First-principles data

ScPSe2S2 (P-1); HSE; computed band gap 2.08 eV
Rh2MgK2O6 (R-3); r²SCAN; computed band gap 0.00 eV
FeCo2Ni (I-4m2); r²SCAN; computed band gap 0.00 eV
TcPbTl2Br8 (P2/m); HSE; computed band gap 1.75 eV
C10H16O5 (P21); HSE; computed band gap 5.87 eV
VCaF7 (P2_1/m); HSE; computed band gap 4.42 eV
U3CeLi3Se8 (R-3m); HSE; computed band gap 0.00 eV
Cu4Ni3Ge2 (P-62m); r²SCAN; computed band gap 0.00 eV
TiNb2Te2Se4 (Cm); r2SCAN+rVV10; computed band gap 0.00 eV
MgI2·8H2O (Cmce); HSE; computed band gap 5.04 eV
RuCdSr2O6 (C2/m); HSE; computed band gap 0.56 eV
InNaOS (Pmc2_1); r²SCAN; computed band gap 2.46 eV
TlBa2FeO5 (Cmc21); HSE; computed band gap 2.67 eV
InCu2Bi2O4Se2 (I4/mmm); r2SCAN+rVV10; computed band gap 0.00 eV
ZrBa2Se4 (P2_1/m); r2SCAN+rVV10; computed band gap 2.31 eV
La6Te3SeS2 (C2/m); HSE; computed band gap 0.00 eV